We ran PBEsol on W$_2$ZnCdO$_8$ (P2) (-1.2% uniaxial deformation along [100]) (remark: doubtful) and found that its mean electron effective mass is 1.92 m_e.
We ran PBE on Mo$_2$ScCsO$_8$ (P-3m1) (-0.5% uniaxial deformation along [1-100]) and found that its mean electron effective mass is 1.18 m_e.
When TaBiSr$_2$O$_6$ (Pmm2) is calculated with PBE, the mean electron effective mass is 2.38 m_e.
We ran r2SCAN on In$_2$GaAlO$_6$ (Cm) and found that its mean electron effective mass is 0.26 m_e.